According to r2SCAN+rVV10, Ag1 Au2 Ge1 Te4 in I-42m has a λ$_{dip}$ (reflectance) of 620 nm and a R$_{min}$ at the reflectivity dip of 25 %.

According to r2SCAN meta-GGA, Cu1 Pd3 in Imm2 has an EFG V$_{zz}$ (Cu) of 0.87 ×10²¹ V/m², an electric field gradient asymmetry η at the copper nucleus of 0.23, a Cu NQCC (absolute value) of 4.61 MHz and a highest Cu NQR frequency of 2.33 MHz.